Calculated properties

* titanium diselenide, two-dimensional crystal, biaxially strained in plane by -0.5%: PBE ⟨dNN⟩ 2.562 Å, thickness excluding van der Waals radii 3.118 Å, shortest Ti–neighbor distance in the first coordination shell 2.562 Å, distance from Ti to its farthest first-shell neighbor 2.562 Å